Relaxed structures from a DFT study of interstitial N at the coincidence interface of NiAl(110) with N-terminated wurtzite AlN(000-1)

They can include metastable forms and reference structures, such as a clean host or a free molecule. Learned potentials proposed many of the starting structures, and made any amorphous part.

A periodic cell (Al98N45Ni54), relaxed in r2SCAN with the first 38 atoms held:
197
Lattice="0 8.0993 0 -11.4542 0 0 0.2327 -0.3445 24.4566" pbc="T T T"
N -10.831 3.317 20.547
N -6.683 7.758 20.545
N -9.78 0.406 20.621
N -1.451 1.138 20.65
N -4.585 1.871 20.622
N -7.696 2.583 20.568
N -2.509 4.079 20.589
N -5.62 4.825 20.615
N -8.712 5.543 20.612
N -0.382 6.274 20.596
N -3.549 7.023 20.559
Al -2.155 5.847 21.09
Al -3.206 0.655 21.216
Al -6.334 1.389 21.159
Al -9.443 2.183 21.192
Al -1.115 2.923 21.241
Al -10.458 5.036 21.162
Al -5.301 6.611 21.161
Al -0.059 -0.08 21.291
Al -4.247 3.633 21.283
Al -7.349 4.309 21.256
Al -8.4 7.311 21.261
Ni -6.362 7.704 23.45
Ni -9.267 3.592 23.529
Ni -3.523 7.71 23.565
Al -10.706 1.596 23.739
Al -7.821 1.606 23.709
Al -4.938 1.633 23.685
Al -2.098 1.623 23.724
Ni -6.432 3.643 23.675
Ni -0.684 3.629 23.657
Ni -3.584 3.658 23.727
Al -7.819 5.661 23.746
Ni -9.199 7.661 23.707
Ni -0.631 7.693 23.741
Al -10.674 5.668 23.791
Al -4.978 5.652 23.759
Al -2.094 5.662 23.805
Al -10.891 3.978 1.223
Al -8.057 3.978 1.226
Al -8.001 8.033 1.216
Al -5.191 8.046 1.177
Al -2.342 8.041 1.226
Ni -9.459 1.932 1.264
Ni -6.605 1.982 1.258
Ni -3.762 1.986 1.282
Ni -0.89 1.952 1.288
Al -5.194 3.992 1.264
Al -2.316 3.992 1.253
Ni -9.441 6.009 1.324
Ni -6.615 5.996 1.336
Ni -3.779 6.02 1.302
Ni -0.874 6.012 1.302
Al -10.888 8.029 1.26
Ni -6.579 8.044 3.242
Ni -3.739 8.05 3.237
Al -10.9 1.971 3.271
Al -8.026 1.967 3.267
Al -5.155 1.97 3.262
Al -2.3 1.971 3.271
Ni -9.461 3.995 3.259
Ni -6.595 3.994 3.304
Ni -3.724 3.995 3.308
Ni -0.875 3.991 3.278
Al -10.896 6.013 3.31
Al -8.024 6.019 3.329
Al -5.157 6.02 3.323
Al -2.31 6.017 3.31
Ni -9.45 8.041 3.271
Ni -0.884 8.038 3.261
Ni -9.477 1.967 5.245
Ni -6.548 1.974 5.225
Al -7.997 -0.055 5.281
Al -5.12 -0.057 5.284
Al -2.311 -0.053 5.296
Al -10.898 -0.048 5.278
Ni -3.684 1.987 5.261
Ni -0.885 1.978 5.29
Al -10.897 4.003 5.312
Al -8.035 4.007 5.297
Al -5.132 4.005 5.322
Ni -9.474 6.045 5.343
Ni -0.873 6.041 5.338
Al -2.272 4.006 5.365
Ni -6.558 6.006 5.355
Ni -3.704 6.006 5.366
Al -7.976 1.997 7.171
Al -5.066 1.989 7.237
Ni -9.478 -0.067 7.271
Ni -6.494 -0.027 7.279
Ni -0.873 -0.041 7.273
Al -10.906 1.994 7.298
Ni -9.451 3.988 7.318
Ni -6.572 4.038 7.306
Al -8.013 6.03 7.331
Ni -3.685 -0.058 7.377
Al -2.268 1.982 7.373
Ni -3.723 4.031 7.419
Ni -0.833 3.994 7.438
Al -10.877 5.972 7.383
Al -2.26 6.012 7.41
Al -5.153 6.051 7.413
Al -7.947 0.089 9.125
Ni -9.382 1.922 9.068
Ni -6.47 2.138 9.076
Al -10.854 -0.11 9.267
Al -2.168 -0.083 9.357
Al -5.181 0.03 9.399
Ni -0.741 1.88 9.437
Ni -3.726 1.99 9.365
Al -8.157 4.004 9.373
Al -2.274 3.959 9.417
Al -5.242 4.099 9.4
Ni -9.417 6.074 9.392
Ni -10.729 3.872 9.459
Ni -0.747 5.913 9.488
Ni -6.773 6.146 9.504
Ni -3.705 6.051 9.48
N -8.523 0.883 10.812
Ni -3.565 -0.116 11.19
Ni -0.584 -0.086 11.278
Al -6.867 1.74 11.296
Al -10.106 1.971 11.29
Ni -0.828 3.549 11.26
Ni -3.899 3.978 11.289
Ni -6.85 4.22 11.275
Al -10.696 5.375 11.299
Al -8.451 7.125 11.311
Al -2.213 5.889 11.411
Al -5.251 6.187 11.358
Al -2.457 1.922 11.486
N -3.217 0.754 13.05
N -6.431 1.415 13.1
N -9.59 2.165 13.127
N -0.126 -0.049 13.208
N -1.235 2.884 13.157
N -4.271 3.648 13.201
N -7.399 4.348 13.183
N -10.535 5.144 13.177
N -5.333 6.572 13.215
N -8.449 7.262 13.166
N -2.189 5.862 13.295
Al -9.847 0.386 13.729
Al -4.662 1.899 13.658
Al -7.817 2.633 13.72
Al -10.928 3.37 13.717
Al -8.762 5.508 13.75
Al -3.576 7.075 13.723
Al -6.711 7.757 13.73
Al -1.453 1.115 13.792
Al -2.56 4.096 13.776
Al -5.666 4.786 13.755
Al -0.447 6.326 13.797
N -9.816 0.381 15.626
N -4.623 1.853 15.585
N -7.754 2.587 15.619
N -10.874 3.339 15.626
N -8.772 5.528 15.643
N -3.571 7.044 15.633
N -6.703 7.752 15.624
N -1.493 1.128 15.662
N -2.53 4.072 15.674
N -5.652 4.798 15.653
N -0.433 6.282 15.685
Al -0.102 -0.056 16.241
Al -3.246 0.693 16.227
Al -6.36 1.411 16.195
Al -9.491 2.14 16.206
Al -1.157 2.891 16.234
Al -4.28 3.609 16.21
Al -7.394 4.345 16.215
Al -10.513 5.088 16.231
Al -2.193 5.839 16.219
Al -5.316 6.563 16.199
Al -8.444 7.293 16.213
N -0.098 -0.025 18.135
N -3.225 0.718 18.125
N -6.341 1.437 18.094
N -9.472 2.164 18.099
N -1.146 2.907 18.122
N -4.273 3.639 18.112
N -7.384 4.375 18.113
N -10.498 5.114 18.125
N -2.181 5.861 18.126
N -5.31 6.588 18.099
N -8.44 7.324 18.106
Al -9.804 0.415 18.718
Al -1.474 1.158 18.735
Al -4.604 1.895 18.712
Al -7.724 2.618 18.673
Al -10.849 3.35 18.672
Al -2.528 4.091 18.69
Al -5.64 4.83 18.703
Al -8.746 5.567 18.708
Al -0.418 6.309 18.691
Al -3.567 7.052 18.666
Al -6.692 7.776 18.657

A periodic cell (Al98N45Ni54), relaxed in r2SCAN with the first 38 atoms held:
197
Lattice="0 8.0993 0 -11.4542 0 0 0.2327 -0.3445 24.4566" pbc="T T T"
N -10.831 3.317 20.547
N -6.683 7.758 20.545
N -9.78 0.406 20.621
N -1.451 1.138 20.65
N -4.585 1.871 20.622
N -7.696 2.583 20.568
N -2.509 4.079 20.589
N -5.62 4.825 20.615
N -8.712 5.543 20.612
N -0.382 6.274 20.596
N -3.549 7.023 20.559
Al -2.155 5.847 21.09
Al -3.206 0.655 21.216
Al -6.334 1.389 21.159
Al -9.443 2.183 21.192
Al -1.115 2.923 21.241
Al -10.458 5.036 21.162
Al -5.301 6.611 21.161
Al -0.059 -0.08 21.291
Al -4.247 3.633 21.283
Al -7.349 4.309 21.256
Al -8.4 7.311 21.261
Ni -6.362 7.704 23.45
Ni -9.267 3.592 23.529
Ni -3.523 7.71 23.565
Al -10.706 1.596 23.739
Al -7.821 1.606 23.709
Al -4.938 1.633 23.685
Al -2.098 1.623 23.724
Ni -6.432 3.643 23.675
Ni -0.684 3.629 23.657
Ni -3.584 3.658 23.727
Al -7.819 5.661 23.746
Ni -9.199 7.661 23.707
Ni -0.631 7.693 23.741
Al -10.674 5.668 23.791
Al -4.978 5.652 23.759
Al -2.094 5.662 23.805
Al -10.909 3.974 1.22
Al -8.072 3.974 1.225
Al -8.023 8.031 1.224
Al -5.212 8.044 1.178
Al -2.359 8.039 1.23
Ni -9.475 1.93 1.264
Ni -6.621 1.978 1.266
Ni -3.784 1.98 1.294
Ni -0.912 1.95 1.292
Al -5.213 3.988 1.263
Al -2.337 3.988 1.252
Ni -9.459 6.004 1.322
Ni -6.635 5.994 1.329
Ni -3.795 6.018 1.298
Ni -0.89 6.009 1.301
Al -10.905 8.027 1.266
Ni -9.494 3.986 3.248
Ni -6.614 8.037 3.247
Ni -3.777 8.04 3.247
Al -10.933 1.963 3.273
Al -8.057 1.96 3.276
Al -5.193 1.963 3.277
Al -2.345 1.963 3.283
Ni -6.626 3.989 3.307
Ni -3.767 3.988 3.309
Ni -0.91 3.979 3.262
Al -10.93 6.008 3.312
Al -8.062 6.012 3.327
Al -5.192 6.013 3.315
Al -2.336 6.011 3.304
Ni -9.487 8.038 3.292
Ni -0.918 8.037 3.273
Al -10.95 -0.058 5.292
Al -8.047 -0.072 5.288
Al -5.174 -0.066 5.3
Al -2.353 -0.059 5.308
Ni -9.524 1.96 5.256
Ni -6.593 1.961 5.258
Ni -3.758 1.973 5.3
Ni -0.941 1.97 5.287
Al -10.949 3.994 5.293
Al -8.078 3.994 5.287
Al -5.188 3.991 5.341
Al -2.338 3.995 5.339
Ni -6.603 5.991 5.333
Ni -3.746 6.006 5.334
Ni -9.532 6.029 5.355
Ni -0.924 6.029 5.354
Al -8.057 1.952 7.18
Ni -9.54 -0.09 7.292
Ni -6.572 -0.061 7.299
Ni -0.921 -0.042 7.304
Al -10.985 1.99 7.286
Al -5.186 1.985 7.317
Ni -9.493 3.971 7.28
Ni -6.676 4.011 7.342
Ni -0.95 3.976 7.349
Al -8.054 6.027 7.31
Ni -3.738 -0.048 7.374
Al -2.362 1.963 7.385
Ni -3.769 4.005 7.413
Al -10.959 5.953 7.404
Al -5.173 6.026 7.365
Al -2.314 6.012 7.419
Ni -9.486 1.898 9.073
Al -8.041 0.075 9.227
Ni -6.734 2.073 9.187
Al -10.87 -0.084 9.348
Ni -10.93 3.863 9.305
Ni -9.456 6.114 9.294
Al -2.229 -0.103 9.373
Al -5.229 0 9.369
Ni -0.867 1.872 9.394
Al -8.291 3.919 9.394
Al -2.34 3.953 9.411
Al -5.316 4.06 9.363
Ni -6.634 6.171 9.358
Ni -3.884 1.979 9.456
Ni -3.732 6.032 9.479
Ni -0.744 5.924 9.602
N -8.788 5.012 10.878
Ni -3.658 -0.088 11.203
Al -10.373 2.098 11.215
Ni -0.675 0.05 11.297
Al -5.78 2.018 11.3
Ni -0.922 3.568 11.274
Ni -4.02 3.853 11.316
Ni -6.857 4.378 11.271
Al -8.018 6.661 11.309
Al -10.596 5.133 11.352
Al -2.243 5.898 11.423
Al -5.195 6.117 11.369
Al -2.493 1.892 11.5
N -9.538 2.156 12.983
N -3.16 0.763 13.104
N -6.257 1.459 13.063
N -8.357 7.27 13.051
N -0.091 -0.044 13.187
N -1.173 2.91 13.199
N -7.324 4.365 13.238
N -10.506 5.155 13.232
N -5.264 6.579 13.215
N -4.201 3.656 13.294
N -2.152 5.88 13.294
Al -9.786 0.381 13.622
Al -7.735 2.613 13.597
Al -10.863 3.368 13.726
Al -6.628 7.801 13.678
Al -1.394 1.133 13.801
Al -4.548 1.914 13.789
Al -2.492 4.118 13.805
Al -5.606 4.795 13.788
Al -8.717 5.52 13.75
Al -0.41 6.338 13.798
Al -3.522 7.089 13.751
N -9.765 0.384 15.556
N -7.711 2.58 15.553
N -10.814 3.333 15.625
N -8.73 5.548 15.636
N -6.66 7.772 15.586
N -1.445 1.136 15.671
N -4.567 1.863 15.663
N -2.477 4.088 15.702
N -5.604 4.814 15.681
N -0.398 6.294 15.689
N -3.53 7.055 15.654
Al -0.046 -0.046 16.224
Al -6.331 1.423 16.192
Al -9.434 2.132 16.177
Al -1.106 2.897 16.238
Al -4.231 3.633 16.239
Al -7.359 4.34 16.183
Al -10.471 5.096 16.218
Al -2.15 5.853 16.238
Al -5.285 6.582 16.202
Al -8.401 7.31 16.189
Al -3.189 0.696 16.259
N -0.065 -0.02 18.126
N -3.195 0.721 18.145
N -6.325 1.443 18.093
N -9.442 2.161 18.081
N -1.117 2.91 18.125
N -4.248 3.65 18.132
N -7.366 4.374 18.097
N -10.473 5.115 18.118
N -2.156 5.869 18.139
N -5.294 6.601 18.102
N -8.416 7.33 18.09
Al -9.778 0.419 18.715
Al -1.443 1.161 18.737
Al -4.585 1.901 18.711
Al -7.705 2.622 18.671
Al -10.821 3.35 18.666
Al -2.502 4.096 18.694
Al -5.627 4.837 18.698
Al -8.725 5.57 18.697
Al -0.392 6.314 18.689
Al -3.549 7.055 18.671
Al -6.676 7.784 18.658

A periodic cell (Al98N45Ni54), relaxed in r2SCAN with the first 38 atoms held:
197
Lattice="0 8.0993 0 -11.4542 0 0 0.2327 -0.3445 24.4566" pbc="T T T"
N -10.831 3.317 20.547
N -6.683 7.758 20.545
N -9.78 0.406 20.621
N -1.451 1.138 20.65
N -4.585 1.871 20.622
N -7.696 2.583 20.568
N -2.509 4.079 20.589
N -5.62 4.825 20.615
N -8.712 5.543 20.612
N -0.382 6.274 20.596
N -3.549 7.023 20.559
Al -2.155 5.847 21.09
Al -3.206 0.655 21.216
Al -6.334 1.389 21.159
Al -9.443 2.183 21.192
Al -1.115 2.923 21.241
Al -10.458 5.036 21.162
Al -5.301 6.611 21.161
Al -0.059 -0.08 21.291
Al -4.247 3.633 21.283
Al -7.349 4.309 21.256
Al -8.4 7.311 21.261
Ni -6.362 7.704 23.45
Ni -9.267 3.592 23.529
Ni -3.523 7.71 23.565
Al -10.706 1.596 23.739
Al -7.821 1.606 23.709
Al -4.938 1.633 23.685
Al -2.098 1.623 23.724
Ni -6.432 3.643 23.675
Ni -0.684 3.629 23.657
Ni -3.584 3.658 23.727
Al -7.819 5.661 23.746
Ni -9.199 7.661 23.707
Ni -0.631 7.693 23.741
Al -10.674 5.668 23.791
Al -4.978 5.652 23.759
Al -2.094 5.662 23.805
Al -10.908 3.971 1.222
Al -8.069 3.97 1.227
Al -8.017 8.027 1.223
Al -5.203 8.04 1.181
Al -2.353 8.035 1.235
Ni -9.473 1.928 1.27
Ni -0.909 1.947 1.296
Ni -6.615 1.974 1.266
Ni -3.774 1.976 1.299
Al -5.204 3.983 1.268
Al -2.33 3.984 1.256
Ni -9.455 6.004 1.323
Ni -6.627 5.987 1.334
Ni -3.789 6.015 1.3
Ni -0.888 6.006 1.302
Al -10.904 8.025 1.268
Ni -6.602 8.017 3.243
Al -8.048 1.948 3.276
Al -10.929 1.952 3.279
Al -5.177 1.951 3.283
Al -2.332 1.953 3.298
Ni -9.492 3.974 3.251
Ni -6.616 3.974 3.31
Ni -3.748 3.977 3.318
Ni -0.904 3.97 3.276
Al -10.926 5.998 3.311
Al -8.055 5.999 3.325
Al -5.177 6 3.32
Al -2.326 6.002 3.313
Ni -9.483 8.027 3.289
Ni -3.761 8.029 3.257
Ni -0.911 8.027 3.282
Al -10.926 -0.073 5.309
Al -2.334 -0.073 5.335
Ni -9.516 1.941 5.255
Ni -0.919 1.946 5.311
Ni -6.58 1.954 5.25
Ni -3.735 1.959 5.32
Al -10.942 3.976 5.308
Al -8.071 3.982 5.29
Al -5.171 3.98 5.34
Ni -9.531 6.008 5.34
Ni -6.597 5.979 5.33
Ni -3.724 5.993 5.346
Al -8.04 8.018 5.278
Al -5.163 8.022 5.301
Al -2.306 3.978 5.366
Ni -0.902 6.019 5.361
Al -8.034 1.961 7.176
Ni -9.482 -0.084 7.316
Ni -6.593 -0.066 7.285
Ni -0.864 -0.069 7.339
Al -10.944 1.969 7.317
Al -5.187 1.975 7.316
Ni -9.505 3.952 7.282
Ni -6.654 4.043 7.336
Al -8.093 6.014 7.29
Ni -3.756 -0.059 7.391
Al -2.33 1.944 7.411
Ni -3.741 3.977 7.403
Ni -0.891 3.959 7.433
Al -10.912 5.951 7.425
Al -5.156 6.016 7.359
Al -2.305 5.998 7.417
Ni -9.403 1.903 9.109
Ni -6.728 2.128 9.164
Ni -6.733 5.915 9.233
Al -7.969 0.045 9.3
Al -10.806 -0.076 9.392
Al -5.254 -0.054 9.382
Al -2.212 -0.084 9.361
Ni -0.791 1.885 9.428
Ni -10.795 3.905 9.414
Al -2.348 3.92 9.422
Al -8.275 3.977 9.405
Al -5.26 4.034 9.362
Ni -9.435 6.102 9.435
Ni -3.929 1.937 9.477
Ni -0.819 5.929 9.495
Ni -3.719 6.028 9.501
N -6.647 7.45 10.617
Ni -3.583 -0.097 11.206
Al -10.312 2.19 11.208
Ni -0.673 -0.06 11.297
Al -5.787 1.951 11.28
Ni -0.906 3.612 11.267
Ni -3.994 3.859 11.318
Ni -6.848 4.322 11.263
Al -10.727 5.395 11.295
Al -2.236 5.898 11.426
Al -5.28 6.224 11.357
Al -8.12 6.57 11.358
Al -2.459 1.911 11.484
N -9.548 2.159 12.987
N -3.167 0.762 13.096
N -6.272 1.465 13.057
N -8.391 7.258 13.096
N -0.103 -0.046 13.192
N -1.19 2.906 13.179
N -7.375 4.389 13.162
N -10.502 5.165 13.173
N -5.285 6.578 13.219
N -4.231 3.661 13.274
N -2.165 5.873 13.305
Al -9.801 0.38 13.628
Al -7.749 2.62 13.577
Al -10.877 3.38 13.698
Al -3.54 7.084 13.743
Al -6.653 7.803 13.661
Al -1.407 1.13 13.798
Al -4.561 1.915 13.775
Al -2.514 4.113 13.794
Al -5.632 4.806 13.767
Al -8.746 5.532 13.786
Al -0.423 6.338 13.799
N -7.72 2.594 15.535
N -9.779 0.391 15.56
N -10.828 3.343 15.604
N -3.543 7.054 15.65
N -6.673 7.777 15.581
N -1.455 1.136 15.668
N -4.577 1.865 15.652
N -2.493 4.084 15.692
N -5.629 4.812 15.662
N -8.745 5.542 15.653
N -0.403 6.289 15.686
Al -0.056 -0.046 16.224
Al -6.342 1.425 16.181
Al -9.446 2.141 16.166
Al -1.117 2.898 16.231
Al -4.247 3.634 16.23
Al -7.37 4.34 16.198
Al -10.486 5.093 16.231
Al -2.163 5.851 16.23
Al -5.3 6.583 16.191
Al -8.411 7.317 16.188
Al -3.201 0.695 16.253
N -0.072 -0.02 18.125
N -3.202 0.722 18.141
N -6.332 1.446 18.085
N -9.448 2.165 18.073
N -1.122 2.911 18.119
N -4.256 3.652 18.125
N -7.371 4.374 18.102
N -10.481 5.115 18.122
N -2.162 5.869 18.133
N -5.301 6.6 18.095
N -8.423 7.332 18.09
Al -9.784 0.421 18.712
Al -1.45 1.162 18.736
Al -4.591 1.902 18.709
Al -7.711 2.622 18.672
Al -10.827 3.35 18.668
Al -2.508 4.096 18.691
Al -5.631 4.839 18.701
Al -8.731 5.572 18.699
Al -0.4 6.315 18.691
Al -3.555 7.055 18.668
Al -6.681 7.785 18.656

A slab (Al98N45Ni54, net moment 3.8 μB), relaxed in r2SCAN with the first 38 atoms held:
197
Lattice="0 8.0993 0 -11.4542 0 0 0 0 35.66" pbc="T T F"
N -9.78 0.406 13.835
N -4.585 1.871 13.835
N -7.696 2.583 13.781
N -10.831 3.317 13.76
N -2.509 4.079 13.802
N -5.62 4.825 13.829
N -8.712 5.543 13.826
N -0.382 6.274 13.809
N -3.549 7.023 13.772
N -6.683 7.758 13.758
N -1.451 1.138 13.863
Al -2.155 5.847 14.304
Al -3.206 0.655 14.429
Al -6.334 1.389 14.372
Al -9.443 2.183 14.405
Al -10.458 5.036 14.375
Al -5.301 6.611 14.374
Al -1.115 2.923 14.454
Al -4.247 3.633 14.496
Al -7.349 4.309 14.469
Al -8.4 7.311 14.474
Al -0.059 8.02 14.504
Ni -9.267 3.592 16.743
Ni -6.362 7.704 16.664
Ni -3.523 7.71 16.779
Al -7.821 1.606 16.923
Al -4.938 1.633 16.898
Al -2.098 1.623 16.938
Ni -6.432 3.643 16.889
Ni -0.684 3.629 16.87
Ni -3.584 3.658 16.941
Ni -9.199 7.661 16.92
Al -10.706 1.596 16.952
Al -10.674 5.668 17.004
Al -7.819 5.661 16.959
Al -4.978 5.652 16.973
Al -2.094 5.662 17.019
Ni -0.631 7.693 16.954
N -8.62 7.521 4.231
N -8.793 7.657 5.303
N -6.366 1.422 6.508
N -9.454 2.275 6.546
N -7.332 4.385 6.549
N -10.473 5.193 6.512
N -5.233 6.574 6.497
N -0.146 8.094 6.47
N -3.247 0.726 6.637
N -1.134 2.932 6.625
N -4.247 3.674 6.575
N -2.132 5.87 6.651
Al -4.664 1.946 6.916
Al -7.692 2.612 6.898
Al -10.812 3.444 6.898
Al -5.623 4.862 6.909
Al -0.34 6.361 6.934
Al -10.058 0.676 6.975
Al -1.455 1.127 6.956
Al -2.539 4.098 6.998
Al -3.565 7.019 6.978
Al -6.305 7.85 7.043
Al -8.798 5.22 7.055
N -9.769 0.376 8.826
N -1.467 1.155 8.899
N -4.568 1.857 8.892
N -7.695 2.612 8.915
N -10.848 3.35 8.901
N -2.488 4.09 8.924
N -5.598 4.803 8.911
N -8.733 5.566 8.894
N -0.427 6.3 8.914
N -3.514 7.034 8.928
N -6.679 7.739 8.881
Al -3.198 0.701 9.447
Al -6.333 1.435 9.389
Al -9.439 2.168 9.366
Al -1.119 2.901 9.443
Al -4.246 3.623 9.415
Al -7.334 4.359 9.408
Al -10.508 5.114 9.402
Al -5.272 6.547 9.409
Al -8.417 7.313 9.431
Al -0.086 8.053 9.405
Al -2.147 5.848 9.453
N -6.319 1.436 11.329
N -9.455 2.166 11.315
N -4.249 3.648 11.35
N -7.366 4.392 11.347
N -10.478 5.127 11.343
N -5.291 6.596 11.336
N -8.425 7.337 11.338
N -0.078 8.083 11.343
N -3.198 0.718 11.369
N -1.131 2.913 11.357
N -2.156 5.861 11.378
Al -7.708 2.623 11.84
Al -10.828 3.356 11.846
Al -6.672 7.782 11.848
Al -9.791 0.428 11.904
Al -1.452 1.162 11.921
Al -4.585 1.897 11.893
Al -2.51 4.092 11.888
Al -5.623 4.834 11.89
Al -8.732 5.573 11.892
Al -0.395 6.317 11.876
Al -3.547 7.054 11.857
Ni -9.24 1.586 18.946
Ni -6.389 1.629 18.948
Al -10.67 3.628 18.892
Al -7.84 3.628 18.89
Al -4.98 3.64 18.932
Al -2.098 3.641 18.926
Al -10.669 7.684 18.941
Al -7.79 7.687 18.893
Al -4.976 7.698 18.853
Al -2.121 7.695 18.911
Ni -3.549 1.632 18.977
Ni -0.672 1.609 18.973
Ni -6.403 5.649 19.003
Ni -9.223 5.662 18.997
Ni -3.56 5.671 18.975
Ni -0.651 5.666 18.977
Ni -9.248 3.633 20.929
Ni -0.658 3.637 20.934
Ni -6.388 7.688 20.927
Ni -3.546 7.69 20.931
Al -10.68 1.612 20.96
Al -7.822 1.609 20.961
Al -4.969 1.613 20.965
Al -2.101 1.614 20.971
Ni -6.405 3.638 20.971
Ni -3.535 3.642 20.969
Al -10.68 5.66 20.985
Al -7.826 5.663 21
Al -4.965 5.666 20.987
Al -2.097 5.665 20.98
Ni -9.239 7.687 20.976
Ni -0.668 7.69 20.959
Ni -9.254 1.596 22.976
Ni -6.393 1.619 22.971
Ni -3.541 1.618 22.976
Ni -0.655 1.602 22.976
Al -10.678 3.636 22.98
Al -7.843 3.633 22.989
Al -4.972 3.637 22.993
Al -2.075 3.64 22.985
Ni -6.396 5.645 23.006
Ni -9.265 5.672 23.029
Ni -3.532 5.652 22.997
Ni -0.65 5.671 23.011
Al -10.682 7.685 22.992
Al -7.809 7.686 23
Al -4.972 7.686 22.987
Al -2.109 7.684 22.986
Al -10.679 1.642 25.008
Al -7.815 1.607 24.989
Al -4.985 1.622 25.012
Al -2.111 1.611 24.951
Ni -9.237 3.635 25.023
Ni -6.437 3.647 25.034
Ni -3.533 3.646 24.987
Ni -0.629 3.636 25.029
Al -7.821 5.673 25.018
Al -4.976 5.672 25.018
Al -2.094 5.677 24.999
Ni -9.261 7.686 25.034
Ni -3.569 7.693 25.028
Ni -0.629 7.687 25.016
Al -10.677 5.626 25.076
Ni -6.394 7.695 25.058
Ni -9.27 1.586 26.932
Ni -0.711 1.636 26.917
Ni -3.509 1.614 26.969
Ni -6.427 1.668 27.029
Al -4.937 3.662 26.974
Al -2.095 3.667 26.963
Ni -9.183 5.715 27.022
Ni -6.439 5.67 27.038
Ni -3.54 5.714 27.007
Ni -0.679 5.694 27.029
Al -2.088 7.706 26.977
Ni -10.608 3.663 27.11
Al -10.638 7.696 27.112
Al -7.828 7.742 27.111
Al -5.035 7.718 27.13
Al -7.941 3.566 27.151
Al -10.779 1.824 28.825
Ni -6.197 3.733 28.888
Ni -3.487 3.685 28.912
Ni -0.831 3.694 28.883
Ni -3.461 7.733 28.909
Ni -0.74 7.74 28.895
Al -4.913 1.663 29.024
Al -10.663 5.523 28.967
Al -7.891 5.432 29.06
Al -4.91 5.719 29.1
Al -2.112 1.65 29.152
Al -2.1 5.724 29.172
